Within WC, Bi₃Al₃K₂CsH₃ (space group R3, rhombohedral) is found to have a mixing energy relative to CsAlBiH and KAlBiH in the P3m1 structure of 2.617 meV per atom.